When the elementary step HN(CH3)2* + * → N(CH3)2* + H* on Ir(111) is calculated with harmonic transition-state theory on r2SCAN+rVV10//rev-vdW-DF2 (remark: the same calculation in rev-vdW-DF2 missed its lab check on barriers), the log10 of the forward rate constant in s⁻¹ at 200 °C is 2.9, the log10 of the forward rate constant in s⁻¹ at 300 °C is 4.8, the log10 of the forward rate constant in s⁻¹ at 400 °C is 6.0, the log10 of the backward rate constant in site⁻¹ s⁻¹ at 300 °C and unit coverages is 5.8 and the log10 of the reactive sticking coefficient at 300 °C is 0.0. We ran harmonic transition-state theory on r2SCAN+rVV10//rev-vdW-DF2 on N2H4(ads) → NH2NH(ads) + H(ads) on Rh(211) at a NH precoverage of 9.4 nm⁻² (1.07 nm² cell) (remark: the same calculation in rev-vdW-DF2 missed its lab check on clean surfaces' barriers; the surface itself rearranges; the slab's lower magnetic state isn't used) and found that its log10 of the forward rate constant in s⁻¹ at 200 °C is 1.4, its log10 of the forward rate constant in s⁻¹ at 300 °C is 3.3, its log10 of the forward rate constant in s⁻¹ at 400 °C is 4.6, its log10 of the backward rate constant in site⁻¹ s⁻¹ at 300 °C and unit coverages is 0.2 and its log10 γ (reaction probability per gas-phase collision with the surface, no blocking by the layer, 300 °C) is -5.5. We ran harmonic transition-state theory on rev-vdW-DF2 on the reaction Ir(acac)2* + H* → Ir(acac)* + Hacac* on Si-terminated IrSi(011) (axes b < a < c) (Hacac: acetylacetone (enol), acac: acetylacetonate) (remark: this method missed its lab check on barriers; a much lower path may exist; only an estimate, as no saddle converged) and found that its log10 of the forward rate coefficient in s⁻¹ per surface site at 200 °C, for unit coverages of the reactants is -7.5, its log10 of the forward rate coefficient in s⁻¹ per surface site at 300 °C, for unit coverages of the reactants is -4.2, its log10 of the forward rate coefficient in s⁻¹ per surface site at 400 °C, for unit coverages of the reactants is -1.8 and its log10 of the backward rate constant in site⁻¹ s⁻¹ at 300 °C and unit coverages is -2.2. We ran harmonic transition-state theory on rev-vdW-DF2 on the reaction BI* + H* → HI* + B* on Mo(321) (remark: this method missed its lab check on barriers; only an estimate, as no saddle converged) and found that its log10 of the forward rate coefficient in s⁻¹ per surface site at 200 °C, for unit coverages of the reactants is 3.3, its log10 of the forward rate coefficient in s⁻¹ per surface site at 300 °C, for unit coverages of the reactants is 5.2 and its log10 of the forward rate coefficient in s⁻¹ per surface site at 400 °C, for unit coverages of the reactants is 6.5.